{"compound": "tungsten phosphide WP2", "space_group": "C2/m", "method": "vdW-DF-C09", "average DOS within approximately ±0.2 eV of the Fermi level [states/eV per atom]": 0.264}
{"compound": "niobium tungsten sulfide NbW3S8", "system": "isolated sheet, +1.2% uniaxial strain along a shortest lattice vector", "method": "DFT (r2SCAN)", "average DOS within approximately ±0.2 eV of the Fermi level [states/eV per atom]": 0.269}
{"compound": "antifluorite Mg2Sn", "system": "+4.5% shear strain between [001] and [110]", "method": "DFT (r2SCAN)", "average DOS within approximately ±0.2 eV of the Fermi level [states/eV per atom]": 0.035, "strain energy [meV atom⁻¹]": 6.511, "shear stress [GPa]": 1.758}
{"compound": "TiWAl6", "space_group": "C2/m", "system": "+3% uniaxial strain along [010]", "method": "WC", "average DOS within approximately ±0.2 eV of the Fermi level [states/eV per atom]": 0.379}
{"compound": "lead aluminum titanium oxide PbAl2TiO6", "space_group": "P-3m1", "method": "DFT (PBE)", "average DOS within approximately ±0.2 eV of the Fermi level [states/eV per atom]": 0.410, "spin polarization near E_F [%]": 50.47}
{"compound": "WCrGe2Si2", "space_group": "Amm2", "system": "+2% biaxial strain in the (100) plane, other dimensions held", "method": "DFT (r2SCAN)", "remark": "doubtful", "average DOS within approximately ±0.2 eV of the Fermi level [states/eV per atom]": 0.103}
{"compound": "molybdenum chromium silicide MoCrSi2", "space_group": "P21", "system": "-0.8% biaxial strain in the (001) plane", "method": "revPBE", "average DOS within approximately ±0.2 eV of the Fermi level [states/eV per atom]": 0.848, "spin polarization near E_F [%]": 10.68}
{"compound": "Ga2SeTe2", "space_group": "R-3m", "method": "DFT (LDA)", "average DOS within approximately ±0.2 eV of the Fermi level [states/eV per atom]": 0.396}
{"compound": "CoNiGeSi", "space_group": "Pmc21", "system": "+1.5% uniaxial strain along [100]", "method": "DFT (PBEsol)", "average DOS within approximately ±0.2 eV of the Fermi level [states/eV per atom]": 0.348, "strain energy [meV atom⁻¹]": 0.795, "uniaxial stress (+ tensile, − compressive) [GPa]": 0.922}
{"compound": "CaEuAl8", "space_group": "Cmmm", "system": "on the lattice of SrEuAl8", "method": "DFT (PBE)", "remark": "doubtful", "average DOS within approximately ±0.2 eV of the Fermi level [states/eV per atom]": 0.343, "spin polarization near E_F [%]": 20.47}
{"compound": "AgIn", "space_group": "P-6m2", "method": "WC+SOC", "average DOS within approximately ±0.2 eV of the Fermi level [states/eV per atom]": 0.286, "⟨v_F⟩ [10⁵ m/s]": 11.26}
{"compound": "TaSSe", "space_group": "P63mc", "method": "revTPSS", "average DOS within approximately ±0.2 eV of the Fermi level [states/eV per atom]": 0.784}
{"compound": "PtAgCuAl intermetallic", "space_group": "Pmmm", "method": "WC", "average DOS within approximately ±0.2 eV of the Fermi level [states/eV per atom]": 0.382}
{"compound": "ordered Sn0.5Ge0.5", "space_group": "P-3m1", "method": "DFT (PBEsol)", "average DOS within approximately ±0.2 eV of the Fermi level [states/eV per atom]": 0.046}
{"compound": "Sn3Se4Te2", "space_group": "P3m1", "method": "rVV10", "average DOS within approximately ±0.2 eV of the Fermi level [states/eV per atom]": 0.395}
{"compound": "Fe4Co3Mn intermetallic", "space_group": "Cmmm", "method": "DFT (r2SCAN)", "average DOS within approximately ±0.2 eV of the Fermi level [states/eV per atom]": 0.436, "spin polarization near E_F [%]": -34.33, "highest spin moment of any atom [μ_B]": 3.209}
{"compound": "zirconium oxide Zr3O", "space_group": "P6322", "system": "-0.5% uniaxial strain along [11-20]", "method": "DFT (PBEsol)", "average DOS within approximately ±0.2 eV of the Fermi level [states/eV per atom]": 0.704, "strain energy [meV atom⁻¹]": 0.215, "uniaxial stress (+ tensile, − compressive) [GPa]": -0.694}
{"compound": "Fe5Ni3 intermetallic", "space_group": "C2", "system": "-1.5% uniaxial strain along [010]", "method": "DFT (PBEsol)", "average DOS within approximately ±0.2 eV of the Fermi level [states/eV per atom]": 0.851, "spin polarization near E_F [%]": -31.15, "highest spin moment of any atom [μ_B]": 2.535, "strain energy [meV atom⁻¹]": 1.260, "uniaxial stress (+ tensile, − compressive) [GPa]": -2.348}
{"compound": "iron silicide FeSi", "space_group": "F-43m", "method": "revPBE", "average DOS within approximately ±0.2 eV of the Fermi level [states/eV per atom]": 1.518, "⟨v_F⟩ [10⁵ m/s]": 1.988, "spin polarization near E_F [%]": -69.91, "highest spin moment of any atom [μ_B]": 1.073}
{"compound": "Fe2Co3Ni3", "space_group": "P4mm", "method": "DFT (PBEsol)", "average DOS within approximately ±0.2 eV of the Fermi level [states/eV per atom]": 0.812, "spin polarization near E_F [%]": -52.79, "highest spin moment of any atom [μ_B]": 2.690}
{"compound": "Ge2SiC", "space_group": "P3m1", "system": "at 4 GPa", "method": "DFT (LDA)", "average DOS within approximately ±0.2 eV of the Fermi level [states/eV per atom]": 0.276}
{"compound": "strontium zinc germanide SrZn2Ge2", "space_group": "I4/mmm", "system": "at 0.5 GPa", "method": "r2SCAN+D3(BJ)", "average DOS within approximately ±0.2 eV of the Fermi level [states/eV per atom]": 0.186}
{"compound": "niobium tungsten sulfide NbWS4", "space_group": "P-6m2", "system": "on the lattice of NbWSe4", "method": "DFT (PBE)", "average DOS within approximately ±0.2 eV of the Fermi level [states/eV per atom]": 0.511}
{"compound": "hafnium palladium telluride HfPdTe4", "space_group": "P2/m", "method": "r2SCAN+rVV10", "average DOS within approximately ±0.2 eV of the Fermi level [states/eV per atom]": 0.433}